Hg2ReO5 [P21/c] by HSE06 hybrid DFT -> calculated minimum direct band gap 3.56 eV
AgThCsPo₃ [No. 63] by HSE06 hybrid DFT -> calculated minimum direct band gap 1.61 eV, calculated SOC-corrected band gap 0.91 eV